At the r2SCAN+rVV10 level, Bi2SnTe4 (space group R-3m) shows a ΔE_f of -0.28 eV per atom. Experimentally, it has a formation enthalpy of -170.5 kJ/mol, or -0.2524 eV/atom (298 K, EMF). According to r2SCAN (on a learned potential's structures, which DFT didn't relax again where its forces were small, with any size correction from that potential's own relaxations), orthorhombic W3In2O12 (remark: here with no correction for the supercell's size) has an interstitial Cu migration barrier along the lowest-energy path of 0.597 eV. According to r²SCAN, the (0001) surface of hafnium gallium carbide (Hf3GaC2) (space group P6_3/mmc) has a ΔE_ads of undissociated H2O at the r²SCAN level of -0.82 eV. At the r2SCANh level, Bi11Sr8SbO38 (space group P2) shows a ΔE_f of -1.60 eV per atom. At the r²SCAN level, titanium tungsten carbide (TiWC2) (space group R-3m) shows a crystallographic density D_x of 10.42 g/cc, a ΔE vs. competing phases of 110 meV per atom, an energy of cohesion of 7.47 eV per atom and an electronic DOS g(E_F) of 0.29 per eV per atom. According to r²SCAN, FeNi4Pt4 (space group I4/mmm) has a G of 103 GPa and an elastic modulus of 268 GPa. At the GW (G₀W₀@r2SCAN) level, Al2Se2S (space group Imm2) (start: r²SCAN) shows a calculated band gap of 3.89 eV. At the the study of doping limits (r2SCAN, against HSE06's band edges) level, wurtz-stannite CdAg2SiS4 shows an n-type dopability limit below the conduction-band minimum (CBM) of 0.87 eV and a p-type doping limit above the VBM of 0.15 eV. At the revTPSS level, iridium silicide (IrSi64) (space group R-3m) shows a ΔE_f of 0.03 eV per atom. According to r²SCAN, Li2SrCoO4 (space group I-42m) has a largest atomic magnetic moment of 2.99 μB, a spontaneous magnetization of 0.62 T and an energy advantage of parallel spin alignment over the best alternative arrangement of 18 meV per magnetic atom. According to HSE06, K3Ca2Cl7 (space group I4/mmm) has a calculated lowest direct bandgap of 6.31 eV. According to r²SCAN, FeTaO4 (space group I41md) has a crystallographic density D_x of 7.51 g/cc, a ΔE vs. competing phases of 16 meV per atom and an energy of cohesion of 6.49 eV per atom.